At the MACE-MPA-0 (machine-learned potential) level, GaZnAg2Ca4 in R-3m shows a cell volume per atom of 25.5 Å3/atom.
At the TASK level, substitutional P on the Se site (site 3 of 5) in Cd6Se5Te in Pm (1-in-10 replacement) (remark: doubtful) shows a net spin magnetization integrated over the cell of 0.482 μ_B and a maximum local spin moment of 0.094 μ_B.
At the DFT (PBEsol) level, the (110) facet of Ir2HfSc in P4/mmm (8.8 Å thick film) shows a surface energy γ of 1.98 J m⁻².
At the r2SCAN meta-GGA level, Ga2Zn6Mg in Immm shows an enthalpy of formation of 0.04 eV atom⁻¹.
According to r2SCAN meta-GGA, Tl substituting for In (site 1 of 4) in In4GaAlSb6 in C2 (1 in 12) has a mean dopant-site bond length (CN = 6) of 3.136 Å.
At the HSE06 hybrid DFT level, the (100) facet of NiBaSi in P4/nmm (6.0 Å thick film) shows a DOS near EF (about ±0.2 eV) of 0.432 states/eV per atom.
At the DFT (PBEsol) level, the (010) facet of NiRb4O4 in C2/m (6.3 Å thick film) shows a surface energy γ of 0.38 J m⁻².
At the r2SCAN meta-GGA level, ZnSnSb2 in I-42d shows a calculated ε(lowest unoccupied) − ε(highest occupied) of 0.180 eV.
According to DD-RSH-CAM, substitutional Zn on the Al site in AlFeLa2O6 in C2/m (1-in-4 replacement) (remark: not the ground state) has a calculated largest energy gap near the Fermi level of 3.985 eV, a calculated ε(lowest unoccupied) − ε(highest occupied) of 0.000 eV, a net spin magnetization integrated over the cell of 19 μ_B and a maximum local spin moment of 4.325 μ_B.
At the r2SCAN meta-GGA level, the neutral Ti vacancy in Al5RhTi in P4/mmm (simulation box of 28 atoms) shows a DOS near EF (about ±0.4 eV) of 0.340 states/eV per atom.
At the HISS level, K2IrF6 in P-3m1 (remark: doubtful) shows a calculated largest energy gap near the Fermi level of 3.192 eV.
At the HSE06 hybrid DFT level, neutral antisite In on the As sublattice (next to 1 Ca, 3 In and 3 Sr) in In2CaSr2As4 in P-1 (simulation box of 36 atoms) shows a calculated largest energy gap near the Fermi level of 0.479 eV and a calculated ε(lowest unoccupied) − ε(highest occupied) of 0.479 eV.